Q: What does LAK on r2SCAN geometries give for a Ga atom (bonded to 5 O; 3.93 Å from the defect) at an O vacancy holding one H (charge -1; as H on metal; the missing O was bonded to 2 In and 1 Ga; nearest metals Zn at 1.6 Å, Ga at 1.7 Å, In at 2.3 Å, In at 2.5 Å and In at 3.7 Å) in amorphous oxide with a metal composition of In:Ga:Zn = 1:2:1 (remark: such values missed their lab check; a learned potential made the glass; metals trap two of the electrons, and in HSE06 such forms are almost never as stable as charge +1; the sign means little, as η is near 1)?
A: The ⁷¹Ga C_Q is 18.1 MHz.

Q: What does LAK on r2SCAN geometries give for a Ga atom (neighbours O at 1.84, 1.85, 1.86 and 1.98 Å; nearest metal In at 2.99 Å; 2.72 Å from the defect) at interstitial H (charge +1; as a hydroxyl; nearest metals In at 2.6 Å, In at 2.7 Å, Ga at 2.7 Å, In at 2.8 Å and In at 3.0 Å) in amorphous oxide with a metal composition of In:Ga:Zn = 2:1:2 (remark: such values missed their lab check; a learned potential made the glass)?
A: The ⁷¹Ga C_Q is 32.7 MHz and the EFG tensor asymmetry is 0.25.

Q: What does r²SCAN give for a Ga atom (bonded to 4 O; 3.42 Å from the defect) at interstitial H (charge +1; as a hydroxyl; nearest metals Ga at 2.5 Å, Ga at 2.6 Å, In at 2.8 Å, Ga at 2.8 Å and In at 2.9 Å) in amorphous indium gallium oxide with an atomic In:Ga ratio of 1:5 (remark: such values missed their lab check; a learned potential made the glass)?
A: The ⁷¹Ga C_Q is -11.8 MHz and the EFG tensor asymmetry is 0.68.

Task: estimate the r2SCAN with semicore states result for a Ga atom (bonded to 4 O at 1.79 to 1.89 Å) (the lower in coupling of 2 such) in amorphous In-Ga oxide (In:Ga = 1:1) (defect-free, quenched sample 5) (remark: such values missed their lab check; a learned potential made the glass).
Answer: ⁷¹Ga C_Q -22.7 MHz

Task: estimate the HSE06 on r2SCAN geometries result for a Ga atom (bonded to 6 O; 3.74 Å from the defect) at an O vacancy (charge +2; the missing O was bonded to 1 In, 2 Ga and 1 Zn; nearest metals In at 2.4 Å, Ga at 2.5 Å, Zn at 2.7 Å, Ga at 2.8 Å and Zn at 3.2 Å) in amorphous oxide with a metal composition of In:Ga:Zn = 1:4:1 (remark: such values missed their lab check; a learned potential made the glass; includes a lasting rearrangement of the glass).
Answer: ⁷¹Ga C_Q -17.4 MHz

Task: estimate the HSE06 on r2SCAN geometries result for a Ga atom (bonded to 4 O; 3.66 Å from the defect) at an O vacancy (charge 0; the missing O was bonded to 3 Ga; nearest metals Ga at 1.4 Å, Ga at 2.2 Å, Ga at 2.8 Å, Zn at 3.3 Å and Ga at 3.3 Å) in amorphous gallium zinc oxide with an atomic Ga:Zn ratio of 2:1 (remark: such values missed their lab check; a learned potential made the glass).
Answer: ⁷¹Ga C_Q -10.6 MHz

Q: What does LAK on r2SCAN geometries give for a Ga atom (bonded to 4 O at 1.81 to 1.90 Å) in amorphous-phase Ga₂O₃ (defect-free, quenched sample 7) (remark: such values missed their lab check; a learned potential made the glass)?
A: The ⁷¹Ga C_Q is 15.4 MHz.

Task: estimate the LAK on r2SCAN geometries result for a Ga atom (bonded to 4 O at 1.78 to 1.93 Å) in amorphous indium gallium oxide with an atomic In:Ga ratio of 1:2 (defect-free, quenched sample 4) (remark: such values missed their lab check; a learned potential made the glass).
Answer: ⁷¹Ga C_Q 20.5 MHz

Q: What does HSE06 on r2SCAN geometries give for a Ga atom (bonded to 5 O; 3.29 Å from the defect) at an O vacancy with one H 3.3 Å away (charge -1; as H on metal; the missing O was bonded to 3 In and 1 Zn; the metals nearest to the vacant site are In at 1.7 Å, In at 2.1 Å, In at 2.5 Å, In at 2.7 Å and Zn at 3.7 Å) in amorphous oxide with a metal composition of In:Ga:Zn = 3:1:2 (remark: such values missed their lab check; a learned potential made the glass; it may ionize in a larger cell; metals trap two of the electrons, and in HSE06 such forms are almost never as stable as charge +1)?
A: The ⁷¹Ga C_Q is 11.1 MHz.

Task: estimate the r²SCAN result for a Ga atom (bonded to 4 O; 1.97 Å from the defect) at an O vacancy (charge +2; the missing O was bonded to 3 In and 1 Ga; nearest metals Ga at 2.0 Å, In at 2.3 Å, In at 2.4 Å, In at 2.9 Å and In at 3.5 Å) in amorphous oxide with a metal composition of In:Ga:Zn = 10:1:1 (remark: such values missed their lab check; a learned potential made the glass; includes a lasting rearrangement of the glass; the sign means little, as η is near 1).
Answer: ⁷¹Ga C_Q -14.6 MHz and EFG tensor asymmetry 0.90

Q: What does HSE06 on r2SCAN geometries give for a Ga atom (bonded to 5 O; 2.56 Å from the defect) at interstitial H (charge -1; as a hydroxyl; nearest metals Ga at 2.3 Å, Ga at 2.5 Å, Ga at 2.6 Å, Zn at 2.7 Å and Ga at 2.9 Å) in amorphous Ga-Zn oxide (Ga:Zn = 5:1) (remark: such values missed their lab check; a learned potential made the glass; metals trap two of the electrons)?
A: The ⁷¹Ga C_Q is -13.8 MHz.

Task: estimate the HSE06 on r2SCAN geometries result for a Ga atom (bonded to 4 O; 3.30 Å from the defect) at interstitial H (charge -1; as a hydroxyl; nearest metals Zn at 2.4 Å, Zn at 2.4 Å, Zn at 2.7 Å, Zn at 2.9 Å and Ga at 3.3 Å) in amorphous gallium zinc oxide with an atomic Ga:Zn ratio of 1:2 (remark: such values missed their lab check; a learned potential made the glass; metals trap two of the electrons, and in HSE06 such forms are almost never as stable as charge +1; includes a lasting rearrangement of the glass; the sign means little, as η is near 1).
Answer: ⁷¹Ga C_Q -6.7 MHz

Task: estimate the LAK on r2SCAN geometries result for a Ga atom (bonded to 4 O; 3.15 Å from the defect) at interstitial H (charge -1; as a hydroxyl; nearest metals Zn at 2.5 Å, Ga at 2.7 Å, Zn at 2.7 Å, In at 2.9 Å and In at 2.9 Å) in amorphous In-Ga-Zn oxide (In:Ga:Zn = 2:1:3) (remark: such values missed their lab check; a learned potential made the glass; it may ionize in a larger cell; metals trap two of the electrons, and in HSE06 such forms are almost never as stable as charge +1; includes a lasting rearrangement of the glass).
Answer: ⁷¹Ga C_Q -14.4 MHz

Task: estimate the LAK on r2SCAN geometries result for a Ga atom (bonded to 4 O at 1.82 to 1.89 Å) (the higher in coupling of 2 such) in amorphous Ga-Zn oxide (Ga:Zn = 1:1) (defect-free, quenched sample 7) (remark: such values missed their lab check; a learned potential made the glass).
Answer: ⁷¹Ga C_Q -12.8 MHz

Q: What does LAK on r2SCAN geometries give for a Ga atom (bonded to 4 O; 3.21 Å from the defect) at an O vacancy holding one H (charge -1; as H on metal; the missing O was bonded to 1 In, 1 Ga and 2 Zn; nearest metals Ga at 1.7 Å, Zn at 1.9 Å, Zn at 1.9 Å, In at 2.6 Å and Ga at 3.2 Å) in amorphous oxide with a metal composition of In:Ga:Zn = 4:2:3 (remark: such values missed their lab check; a learned potential made the glass; metals trap two of the electrons, and in HSE06 such forms are almost never as stable as charge +1; the sign means little, as η is near 1)?
A: The ⁷¹Ga C_Q is 17.2 MHz.

Task: estimate the r²SCAN result for a Ga atom (bonded to 5 O; 3.73 Å from the defect) at an O vacancy with one H 2.5 Å away (charge -1; as H on metal; the missing O was bonded to 2 In, 1 Ga and 1 Zn; the metals nearest to the vacant site are In at 1.8 Å, In at 1.9 Å, Ga at 2.3 Å, Zn at 2.5 Å and Zn at 3.7 Å) in amorphous In-Ga-Zn oxide (In:Ga:Zn = 1:3:2) (remark: such values missed their lab check; a learned potential made the glass; metals trap two of the electrons, and in HSE06 such forms are almost never as stable as charge +1).
Answer: ⁷¹Ga C_Q 19.3 MHz and EFG tensor asymmetry 0.28

Task: estimate the LAK on r2SCAN geometries result for a Ga atom (bonded to 4 O; 2.96 Å from the defect) at an O vacancy (charge +2; the missing O was bonded to 1 Ga and 3 Zn; nearest metals Zn at 2.0 Å, Zn at 2.5 Å, Zn at 2.8 Å, Zn at 2.8 Å and Ga at 3.0 Å) in amorphous oxide with a metal composition of In:Ga:Zn = 1:3:6 (remark: such values missed their lab check; a learned potential made the glass; includes a lasting rearrangement of the glass).
Answer: ⁷¹Ga C_Q -13.5 MHz

Task: estimate the r²SCAN result for a Ga atom (bonded to 5 O; 2.34 Å from the defect) at interstitial H (charge +1; as a hydroxyl; nearest metals Ga at 2.3 Å, Zn at 2.4 Å, Zn at 2.5 Å, Zn at 2.5 Å and Ga at 2.9 Å) in amorphous InGaZnO4 of low density (5.53 g/cm³) (remark: such values missed their lab check; a learned potential made the glass).
Answer: ⁷¹Ga C_Q 14.6 MHz and EFG tensor asymmetry 0.28

Task: estimate the LAK on r2SCAN geometries result for a Ga atom (bonded to 4 O; to 5 O without the defect; 2.08 Å from the defect) at an O vacancy with one H 5.5 Å away (charge +1; as H on metal; the missing O was bonded to 1 In and 2 Ga; the metals nearest to the vacant site are Ga at 1.8 Å, Ga at 2.1 Å, In at 2.3 Å, Ga at 2.8 Å and Ga at 3.3 Å) in amorphous oxide with a metal composition of In:Ga:Zn = 2:3:1 (remark: such values missed their lab check; a learned potential made the glass).
Answer: ⁷¹Ga C_Q -18.3 MHz

Q: What does LAK on r2SCAN geometries give for a Ga atom (bonded to 6 O at 1.93 to 2.15 Å) in amorphous In-Ga oxide (In:Ga = 3:1) (defect-free, quenched sample 5) (remark: such values missed their lab check; a learned potential made the glass)?
A: The ⁷¹Ga C_Q is 9.8 MHz.

Task: estimate the LAK on r2SCAN geometries result for a Ga atom (bonded to 4 O; 3.75 Å from the defect) (the higher in coupling of 2 such) at an O vacancy holding one H (charge -1; as H on metal; the missing O was bonded to 2 In and 1 Ga; nearest metals In at 2.0 Å, In at 2.1 Å, Ga at 2.1 Å, Zn at 2.7 Å and Zn at 3.2 Å) in amorphous oxide with a metal composition of In:Ga:Zn = 2:1:1 (remark: such values missed their lab check; a learned potential made the glass; it may ionize in a larger cell; metals trap two of the electrons, and in HSE06 such forms are almost never as stable as charge +1).
Answer: ⁷¹Ga C_Q 22.7 MHz